DFT results

ordered W0.5Mo0.5Te2, As replacing Te (site 4 of 4) in a sheet, As doping level: 6.25%
functional: GGA-PBE
work function: 4.33 eV

Sn2AsI in R-3m, #166, (11-20) facet, 8.5 Å thick film
functional: RPBE
work function: 3.93 eV

LaGeSn in I-4m2, #119, (100) facet, 4.3 Å thick film
functional: r²SCAN
work function: 3.51 eV

In2GaSeS3 in P3m1, #156, two-dimensional (2D) nanosheet, 2-layer slab
functional: r²SCAN+D3(BJ)
remark: doubtful
work function: 4.26 eV

CdI2-type platinum diselenide, two-dimensional (2D) nanosheet, 3-layer slab
functional: PBE+D3(BJ)
work function: 4.64 eV

fluorite-type Al2Cu in Fm-3m, #225, (110) facet, 8.1 Å thick film
functional: rev-vdW-DF2
work function: 4.69 eV

TaSnS2Se2 in P2/m, #10, two-dimensional (2D) nanosheet, 2-layer slab
functional: GGA-PBEsol
work function: 5.42 eV

Heusler Co2MnGa in Fm-3m, #225, (110) facet, 6.0 Å thick film
functional: GGA-PBEsol
work function: 4.77 eV

HfMoN2 in P-6m2, #187, (11-20) facet, 5.9 Å thick film
functional: GGA-PBE
work function: 3.96 eV

ScSbSe2Te in R3m, #160, two-dimensional (2D) nanosheet, 3-layer slab
functional: PBE+D3(BJ)
remark: doubtful
work function: 5.98 eV

MnP-type chromium phosphide in Pnma, #62, (100) facet, 5.3 Å thick film
functional: GGA-PBE
remark: doubtful
work function: 4.96 eV

CrB-type calcium monosilicide, (001) facet, 9.7 Å thick film
functional: r²SCAN
work function: 3.48 eV